DFT results

Crystal, Case, Method, Remark, Result
SiMe3Cl adsorbed on amorphous SiO2 with 4.1 F per nm², "molecular adsorption, coverage 0.69 nm⁻²", r²SCAN+rVV10, "one small patch, and a learned potential made the glass; the surface is metastable, as it has a lower form", shortest non-bonded adsorbate Cl to surface O distance 3.14 Å; largest Si-Cl bond length change upon adsorption 0.010 Å
HCl adsorbate on a hydroxylated In₂O₃(111) surface (bixbyite structure) with a bridging OH coverage of 3.4 per nm², "molecular adsorption, coverage 0.56 nm⁻²", r²SCAN+rVV10, "at best metastable, as a reacted form is lower in r2SCAN+rVV10", shortest non-bonded adsorbate Cl to surface O distance 2.96 Å; largest Cl-H bond length change upon adsorption 0.007 Å